Compound & Symmetry & Functional & net spin moment [μ_B/atom] \\
\hline
cubic Ga₂CaO₄ & Fd-3m & DFT-HSE06 & 0.0 \\
monoclinic Pb₃SrGeSe₅ & Cm & r²SCAN+rVV10 & 0.0 \\
Ag2HgSiSe4 & Pc & r²SCAN+rVV10 & 0.0 \\
hexagonal BiCuCa & P6₃mc & DFT-PBE & 0.0 \\
monoclinic Hg₄B₄O₈·H₂O & C2 & DFT-r2SCAN & 0.0 \\
orthorhombic ReScGe₂ & Pbam & DFT-r2SCAN & 0.0 \\
trigonal Bi₂Mg₂Sr & P-3m1 & r²SCAN+rVV10 & 0.0 \\
orthorhombic SnSr₂Te₃ & Immm & DFT-r2SCAN & 0.0 \\
hexagonal Li₇N₂H & P-6m2 & DFT-r2SCAN & 0.0 \\
orthorhombic CdSr₂SbP & Cmc2₁ & r²SCAN+rVV10 & 0.0 \\
hexagonal HfBe₂N₂ & P6₃/mmc & DFT-r2SCAN & 0.0 \\
rhombohedral Pb₂P₂Se₆ & R-3 & r²SCAN+rVV10 & 0.0 \\